DFT results

compound & symmetry & method & result \\
\hline
Ba2ZnO2Cl2 & I4/mmm & r2SCAN & volume 20.4 Å³ per atom \\
BaTaN2 & R-3m & PBE & density 9.87 g/cm³; cohesive energy 6.00 eV/atom; states at Fermi level 0.34 per eV per atom \\